{"compound": "LaCo2", "space_group": "P6/mmm", "method": "r2SCAN", "mean interband ε2 from 800 to 2500 nm": 29}
{"compound": "Ti4InC2As", "space_group": "P-6m2", "method": "r2SCAN", "mean interband ε2 from 800 to 2500 nm": 26}
{"compound": "Ti3Ir4In", "space_group": "P4/mmm", "method": "r2SCAN", "mean interband ε2 from 800 to 2500 nm": 25}
{"compound": "DyCr2Si2", "space_group": "I4/mmm", "method": "r2SCAN", "mean interband ε2 from 800 to 2500 nm": 19}
{"compound": "Pd12Sn3Bi", "space_group": "P4/mmm", "method": "r2SCAN", "mean interband ε2 from 800 to 2500 nm": 45}
{"compound": "Y2Ir5GaB2", "space_group": "P4/mbm", "method": "r2SCAN", "mean interband ε2 from 800 to 2500 nm": 23}
{"compound": "La5RhSn2", "space_group": "Pbam", "method": "r2SCAN", "mean interband ε2 from 800 to 2500 nm": 28}
{"compound": "CrRu3", "space_group": "P6_3/mmc", "method": "r2SCAN", "mean interband ε2 from 800 to 2500 nm": 54}
{"compound": "Ba2Ru2Ga5", "space_group": "P4/mmm", "method": "r2SCAN", "mean interband ε2 from 800 to 2500 nm": 4.3}
{"compound": "Zr8Te2S", "space_group": "C2/m", "method": "r2SCAN", "mean interband ε2 from 800 to 2500 nm": 40}
{"compound": "Hf2NiCu3", "space_group": "P4mm", "method": "r2SCAN", "mean interband ε2 from 800 to 2500 nm": 20}
{"compound": "YZn11", "space_group": "I4_1/amd", "method": "r2SCAN", "mean interband ε2 from 800 to 2500 nm": 47}
{"compound": "Au4In", "space_group": "P21/c", "method": "r2SCAN", "mean interband ε2 from 800 to 2500 nm": 44}
{"compound": "Ca2Ni2P", "space_group": "C2/c", "method": "r2SCAN", "mean interband ε2 from 800 to 2500 nm": 24}
{"compound": "Ni3Pt2Au", "space_group": "P4/mmm", "method": "r2SCAN", "mean interband ε2 from 800 to 2500 nm": 48}
{"compound": "CeFeSi-type GdTiGe", "method": "r2SCAN", "mean interband ε2 from 800 to 2500 nm": 20}
{"compound": "TiMoS3", "space_group": "P2_1/m", "method": "r2SCAN", "mean interband ε2 from 800 to 2500 nm": 20}
{"compound": "Zr2Rh3Cu4", "space_group": "C2/m", "method": "r2SCAN", "mean interband ε2 from 800 to 2500 nm": 38}
{"compound": "BaPt4Au8", "space_group": "I4/mmm", "method": "r2SCAN", "mean interband ε2 from 800 to 2500 nm": 38}
{"compound": "Hf3Au2Ga4", "space_group": "C2/m", "method": "r2SCAN", "mean interband ε2 from 800 to 2500 nm": 30}
{"compound": "Pd2Pt6Ga", "space_group": "P4_2/mnm", "method": "r2SCAN", "mean interband ε2 from 800 to 2500 nm": 59}
{"compound": "Sr2CuSn3", "space_group": "Fmmm", "method": "r2SCAN", "mean interband ε2 from 800 to 2500 nm": 16}
{"compound": "Zr2PdGa3", "space_group": "P6_3/mmc", "method": "r2SCAN", "mean interband ε2 from 800 to 2500 nm": 36}
{"compound": "Ba2CaPt2", "space_group": "P4/mbm", "method": "r2SCAN", "mean interband ε2 from 800 to 2500 nm": 20}